Simulation summary

compound  symmetry  theory  mean atomic volume [Å^3/atom]
Sr5In2Bi6  Pbam  r²SCAN+rVV10  35.4
tetragonal MnNi₄  I4/m  DFT-r2SCAN  11.1